Simulation summary

When rhombohedral Pb4CdS3Se2 (R3m) is calculated with r²SCAN+rVV10+SOC, the calculated E_g (direct) is 0.365 eV. We ran r2SCAN on the (110) tetragonal Ag9Cu surface (P4/mmm) (6.1 Å film) and found that its average nearest-neighbour interatomic distance is 2.789 Å, its film thickness (nucleus to nucleus) is 4.100 Å and its min. internuclear distance is 2.583 Å. We ran PET-MAD-S 1.6 (machine-learned potential) on orthorhombic Pd3Ag4 (Immm) and found that its bulk modulus K is 115 GPa. When the (11-20) rhombohedral ordered Cd0.8Zn0.2O surface (R3m) (3.5 Å film) is calculated with HSE06, the valence band maximum below the vacuum level is 6.02 eV. We ran PBEsol on a substitutional Fe impurity at the Al site in orthorhombic ordered Sc0.5Al0.5N (Pmc21) (1 in 8) and found that its energy of substitution is 3.34 eV. When a neutral Zr vacancy in Sc3ZrN4 (Cmmm) (32-atom cell) is calculated with r2SCAN, the mean radial shift ⟨Δr⟩ of the defect's first neighbours (negative if inward) is 0.158 Å and the max. displacement of host atoms is 0.170 Å. When a substitutional Se impurity at the As site in tetragonal ordered ScAs0.5Sb0.5 (P4/mmm) (1 in 8) is calculated with r2SCAN, the length of lattice vector a is 4.025 Å, the c is 5.700 Å, the mean distance between the dopant and its 6 nearest neighbours is 2.919 Å and the atomic volume change ΔΩ/Ω_0 is 0.071 %. When a substitutional Hg impurity at the In site in tetragonal SrMg2PtIn (I4mm) (1 in 5) is calculated with r2SCAN, the energy of substitution is -0.18 eV. We ran PBEsol on Sc6ZnAl5 (Cmmm) and found that its mean atomic volume is 18.6 Å³ per atom. We ran r2SCAN on YCo3NiSn6 (Cm) and found that its mean atomic volume is 18.9 Å³ per atom. We ran PET-OMat-S (machine-learned potential) on orthorhombic Cu2GeS2Te (Imm2) and found that its heat of formation is -0.24 eV/atom. We ran PBEsol on the (10-10) surface of Ti2Co3Ga (P-3m1) (3.5 Å film) and found that its electronic density of states near the Fermi level (within about 0.2 eV) is 1.035 states/eV per atom and its maximum site-projected spin moment is 0.000 Bohr magnetons.